{"compound": "Si2W", "space_group": "I4/mmm", "system": "bound F–vacancy pair, with the vacancy on the Si site,, F next to 1 W and 4 Si, including the vacancy's formation, F taken from F2 gas, removed Si referred to the pure element", "method": "PBEsol on rescaled r2SCAN geometries", "remark": "not checked against measurements; vacancy energies converge slowly with the cell's size in this crystal", "solution energy (without zero-point energy) [eV]": 0.86, "solution energy (with zero-point energy from r2SCAN) [eV]": 0.87}
{"compound": "VN", "space_group": "P-6m2", "system": "In on N's site", "method": "r²SCAN", "remark": "not checked against measurements; a structure wasn't relaxed in its final electronic state", "solution energy (against bulk In and N2) [eV]": 13.54}
{"compound": "Al3Nb", "space_group": "I4/mmm", "system": "Re_Al, the lowest of the inequivalent sites, rich limits set by the pure elements or spontaneous vacancies, ignoring other compounds", "method": "RPBE on r2SCAN geometries", "remark": "not checked against measurements", "solution energy (Nb-rich, Re from bulk Re) [eV]": 1.42, "solution energy (Al-rich, Re from bulk Re) [eV]": 1.98}
{"compound": "CW2", "space_group": "P-31m", "system": "Os_C, the lowest of the inequivalent sites", "method": "optB86b-vdW on r2SCAN geometries", "remark": "not checked against measurements", "solution energy (against bulk Os and diamond) [eV]": 5.08}
{"compound": "NiSi2", "space_group": "Fm-3m", "system": "Nb on Ni's site, rich limits set by the pure elements or spontaneous vacancies, ignoring other compounds", "method": "RPBE on r2SCAN geometries", "remark": "not checked against measurements", "solution energy (Ni-rich, Nb from bulk Nb) [eV]": 2.56, "solution energy (Si-rich, Nb from bulk Nb) [eV]": 1.63}
{"compound": "single interstitial Ir atom in a-Nb2O5", "system": "charge -1, Fermi level at mid-gap, mean over cells' lowest sites", "method": "PBEsol on r2SCAN geometries", "remark": "not checked against measurements; a learned potential made the glass; the glass settled further in some cells", "solution energy (against bulk Ir) [eV]": 3.79, "solution energy (against a free Ir atom) [eV]": -4.58}
{"compound": "CoSi2", "space_group": "Fm-3m", "system": "bound F–vacancy pair, with the vacancy on the Co site,, F next to 2 Si, including the vacancy's formation, F taken from HF with release of H2, removed Co referred to the pure element", "method": "r²SCAN", "remark": "not checked against measurements", "solution energy (without zero-point energy) [eV]": 2.95, "solution energy (with zero-point energy) [eV]": 2.88}
{"compound": "an extra Mg atom in borosilicate glass with four B to 15 Si", "system": "charge +1, Fermi level at mid-gap, mean over cells' lowest sites", "method": "HSE06 on r2SCAN geometries", "remark": "not checked against measurements; the glass is a bond-switching model", "solution energy (against a free Mg atom) [eV]": -0.95}
{"compound": "single interstitial La atom in a-In2O3", "system": "charge +3, Fermi level at mid-gap, mean over cells' lowest sites", "method": "r2SCAN+rVV10 on r2SCAN geometries", "remark": "not checked against measurements; a learned potential made the glass", "solution energy (against bulk La) [eV]": -8.74, "solution energy (against a free La atom) [eV]": -12.95}
{"compound": "an extra Ni atom in densified amorphous SiO2", "system": "charge 0, mean over cells' lowest sites", "method": "r²SCAN", "remark": "not checked against measurements; the glass is a bond-switching model", "solution energy (against bulk Ni) [eV]": 2.88, "solution energy (against a free Ni atom) [eV]": -1.71}
{"compound": "single interstitial Sc atom in a-Si2N2O", "system": "charge +2, Fermi level at mid-gap, mean over cells' lowest sites", "method": "r²SCAN", "remark": "not checked against measurements; a learned potential made the glass; charge or spin leaves the guest in some cells; the guest binds to a flaw of the glass in some cells; the glass settled further in some cells", "solution energy (against bulk Sc) [eV]": -0.01, "solution energy (against a free Sc atom) [eV]": -4.02}
{"compound": "NTa", "space_group": "P-62m", "system": "Pd_i", "method": "PBEsol on r2SCAN geometries", "remark": "not checked against measurements; may not be converged with the cell's size; it pushes an atom of N off its site", "solution energy (against bulk Pd) [eV]": 7.57}
{"compound": "Pd2Si", "space_group": "P-62m", "system": "Fe_Pd, the lowest of the inequivalent sites, rich limits set by the pure elements or spontaneous vacancies, ignoring other compounds", "method": "optB86b-vdW on r2SCAN geometries", "remark": "not checked against measurements", "solution energy (Pd-rich, Fe from bulk Fe) [eV]": 1.39, "solution energy (Si-rich, Fe from bulk Fe) [eV]": 0.38}
{"compound": "NbB2", "space_group": "P6/mmm", "system": "interstitial Mo", "method": "r²SCAN", "remark": "not checked against measurements; the ideal crystal is unstable in this method; it pushes an atom of B off its site", "solution energy (against bulk Mo) [eV]": 9.65}
{"compound": "Si2Ti", "space_group": "Fddd", "system": "Ca_Si", "method": "optB86b-vdW on r2SCAN geometries", "remark": "not checked against measurements", "solution energy (against bulk Ca and bulk Si) [eV]": 2.75}
{"compound": "interstitial Au solute atom in hydrogenated amorphous silicon carbonitride SiCN:H (39% H)", "system": "charge +3, Fermi level at mid-gap, mean over cells' lowest sites", "method": "PBEsol on r2SCAN geometries", "remark": "not checked against measurements; the glass is a bond-switching model; charge or spin leaves the guest in some cells; an electronic state is unsure; this method may prefer other sites", "solution energy (against bulk Au) [eV]": 6.84, "solution energy (against a free Au atom) [eV]": 3.11}
{"compound": "Ni3Si", "space_group": "Pm-3m", "system": "V on Ni's site", "method": "r²SCAN", "remark": "not checked against measurements", "solution energy (against bulk V and bulk Ni) [eV]": 0.46}
{"compound": "CW", "space_group": "P-6m2", "system": "K_W, rich limits set by the pure elements or spontaneous vacancies, ignoring other compounds", "method": "r²SCAN", "remark": "not checked against measurements; may not be converged with the cell's size", "solution energy (W-rich, K from bulk K) [eV]": 11.17, "solution energy (C-rich, K from bulk K) [eV]": 10.70}
{"compound": "Al2Pt", "space_group": "Fm-3m", "system": "Hf_Al, rich limits set by the pure elements or spontaneous vacancies, ignoring other compounds", "method": "optB86b-vdW on r2SCAN geometries", "remark": "not checked against measurements", "solution energy (Pt-rich, Hf from bulk Hf) [eV]": -0.87, "solution energy (Al-rich, Hf from bulk Hf) [eV]": 0.46}
{"compound": "SiTi", "space_group": "Pnma", "system": "Co_Ti, rich limits set by the pure elements or spontaneous vacancies, ignoring other compounds", "method": "r²SCAN", "remark": "not checked against measurements", "solution energy (Ti-rich, Co from bulk Co) [eV]": 2.66, "solution energy (Si-rich, Co from bulk Co) [eV]": 1.05}
{"compound": "amorphous GeS2", "system": "one Cl2 molecule, at one cell's lowest site, centred 1.41 Å from the nearest atom of the undisturbed glass, closest contact Cl to S 2.76 Å", "method": "r2SCAN on r2SCAN+rVV10 geometries", "remark": "not checked against measurements; a learned potential made the glass; for the intact gas, which may also react with the glass", "solution energy (from the free gas, negative if bound) [eV]": -0.08}
{"compound": "single interstitial Ru atom in a-Y2O3", "system": "charge +3, Fermi level at mid-gap, mean over cells' lowest sites", "method": "r²SCAN", "remark": "not checked against measurements; a learned potential made the glass; the glass settled further in some cells", "solution energy (against bulk Ru) [eV]": 2.95, "solution energy (against a free Ru atom) [eV]": -3.32}
{"compound": "V2AlC", "space_group": "P63/mmc", "system": "Sc on Al's site", "method": "PBEsol on r2SCAN geometries", "remark": "not checked against measurements", "solution energy (against bulk Sc and bulk Al) [eV]": 0.95}
{"compound": "an extra Co atom in amorphous La2O3", "system": "charge +1, Fermi level at mid-gap, mean over cells' lowest sites", "method": "DD-PBE0 on r2SCAN geometries", "remark": "not checked against measurements; a learned potential made the glass; the glass settled further in some cells; this method may prefer other sites", "solution energy (against a free Co atom) [eV]": -3.96}
{"compound": "CNb", "space_group": "Fm-3m", "system": "Ti_i", "method": "r²SCAN", "remark": "not checked against measurements", "solution energy (against bulk Ti) [eV]": 7.30}
{"compound": "CTa", "space_group": "Fm-3m", "system": "In_C", "method": "optB86b-vdW on r2SCAN geometries", "remark": "not checked against measurements", "solution energy (against bulk In and diamond) [eV]": 8.22}
{"compound": "Mo2N", "space_group": "I41/amd", "system": "Os_Mo", "method": "r²SCAN", "remark": "not checked against measurements; the host's order may not be its lowest; the perfect host can distort, which makes this less sure; the ideal crystal is unstable in this method; may not be converged with the cell's size", "solution energy (against bulk Os and bulk Mo) [eV]": 1.21}
{"compound": "cubic Al3Sc", "space_group": "Pm-3m", "system": "bismuth-for-aluminum substitution", "method": "PBEsol on r2SCAN geometries", "remark": "not checked against measurements", "solution energy (against bulk Bi and bulk Al) [eV]": 1.53}
{"compound": "CMo", "space_group": "P-6m2", "system": "Sn_C", "method": "r²SCAN", "remark": "not checked against measurements", "solution energy (against bulk Sn and diamond) [eV]": 8.38}
{"compound": "HfC", "space_group": "Fm-3m", "system": "interstitial F, most stable site, F takes a site of C and pushes that atom out, F next to 6 Hf and 1 C, host C displaced off the lattice sites, F taken from F2 gas", "method": "r2SCAN+rVV10 on rescaled r2SCAN geometries", "remark": "not checked against measurements", "solution energy (without zero-point energy) [eV]": 0.12, "solution energy (with zero-point energy from r2SCAN) [eV]": 0.14}
{"compound": "TaSi2", "space_group": "P6222", "system": "V on Ta's site", "method": "PBEsol on r2SCAN geometries", "remark": "not checked against measurements", "solution energy (against bulk V and bulk Ta) [eV]": 0.19}
{"compound": "NNb", "space_group": "P-6m2", "system": "bound Cl–vacancy pair, with the vacancy on the N site,, Cl next to 6 Nb and 8 N, including the vacancy's formation, Cl taken from Cl2 gas, removed N referred to the pure element", "method": "PBEsol on rescaled r2SCAN geometries", "remark": "not checked against measurements", "solution energy (without zero-point energy) [eV]": 4.31, "solution energy (with zero-point energy from r2SCAN) [eV]": 4.37}